We ran ωB97X-D3(BJ) on the gas-phase reaction HfF4 + CH3SH → Hf(CH3S)F3 + HF and found that its interatomic distance R(Hf-S) of the newly created bond in the first product is 2.40 Å, its Mayer's bond order for the new hafnium-sulfur bond in the first-listed product is 1.11, its q_Hirshfeld(Hf) in product 1 is 0.87 e, its H–F internuclear separation for the new bond in the second-listed product is 0.93 Å and its Mayer bond order of the new H-F bond in the second product is 0.97.